DFT results

optB86b-vdW gives K$_{2}$TaNbO$_{6}$ in R3m (remark: doubtful: it includes the strain energy of another functional's geometry) an E$_{f}$ of -2.8 eV/atom.

LAK predicts that BiSbSn$_{2}$O$_{7}$ in Imma (remark: doubtful: it includes the strain energy of another functional's geometry) has an E$_{f}$ of -1.7 eV/atom.

MACE-MPA-0+D3(BJ) (machine-learned potential) gives In$_{8}$Te$_{3}$Se$_{3}$S$_{2}$ in P3m1 an E$_{f}$ of -0.4 eV/atom.

DFT-PBE predicts that ScVGe$_{2}$Si$_{2}$ in Amm2 (remark: doubtful: it includes the strain energy of another functional's geometry) has an E$_{f}$ of -0.3 eV/atom.

r2SCAN+D3(BJ) gives cubic cadmium fluoride an E$_{f}$ of -2.5 eV/atom. As measured, CdF2 (Fm-3m) has a formation enthalpy of -700.9 kJ/mol.

DFT-PBEsol gives LaCu$_{4}$Ni in Cmmm an E$_{f}$ of -0.2 eV/atom. Experimentally, LaCu4Ni (P6/mmm) has a formation enthalpy of -93.3 kJ/mol (298 K).

PET-OMAD-S (machine-learned potential) predicts that ordered Mg$_{0.5}$Cd$_{0.5}$Se in P6$_{3}$mc has an E$_{f}$ of -0.9 eV/atom.

DFT-PBE predicts that ordered W$_{0.5}$Mo$_{0.5}$O$_{3}$ in Pmn2$_{1}$ (remark: doubtful: it includes the strain energy of another functional's geometry) has an E$_{f}$ of -2.0 eV/atom.

SevenNet-0 (machine-learned potential) gives CdSiNSb in P3m1 an E$_{f}$ of 0.1 eV/atom.

DFT-PBE predicts that ZrNiGe$_{2}$ in Pmn2$_{1}$ has an E$_{f}$ of -0.5 eV/atom.

PET-OMat-S (machine-learned potential) gives ordered Sn$_{0.5}$Ge$_{0.5}$S$_{2}$ in I$\bar{4}$ an E$_{f}$ of -0.3 eV/atom.

PET-OMat-S (machine-learned potential) predicts that IrPd$_{2}$Ni$_{3}$Si$_{3}$ in Amm2 has an E$_{f}$ of -0.6 eV/atom.